| Crystal | Symmetry | System | Theory | Result |
|---|---|---|---|---|
| Pd-Cu-Sn compound Pd₉CuSn₂ | #123 | - | PBEsol | D(E) averaged from about 0.4 eV below to about 0.4 eV above E_F 0.800 states/eV per atom |
| Nb16CuPt | Cmmm | +0.8% biaxial strain in the (010) plane | PBEsol | theoretical energy band gap 0.00 eV |